{"formula": "PbGe₃Se₄", "case": "2D form", "xc": "PET-OMAD-S (machine-learned potential)", "energy of mixing from GeSe and PbSe as such sheets [meV/atom]": 17.74}